ferroelectric orthorhombic hafnium dioxide, Ni in an interstitial position (Niᵢ) by r2SCAN with HSE06 band edges (remark: a lower state may be missing; a further charge may be stable) => lowest stable charge state -2 e
β-silicon nitride, Al in an interstitial position (Alᵢ) by DD-RSH-CAM (remark: a lower state may be missing; a further charge may be stable; the carriers may be the host's own; a charge may not be stable; this method missed its lab check) => lowest stable charge state -5 e
m-zirconium oxide, W incorporated on the Zr sublattice (WZr) by r2SCAN with HSE06 band edges (remark: a charge may not be stable) => lowest stable charge state -2 e
2H-WS2 in P63/mmc, I on S's site by DD-RSH-CAM (remark: a charge may not be stable; this method missed its lab check) => lowest stable charge state -1 e
4H-silicon carbide in P6₃mc, No. 186, Pb incorporated on the C sublattice (PbC), site 2b, first coordination shell 4 × Si, average site–Si distance 1.88 Å by HSE06 => lowest stable charge state 0.00 e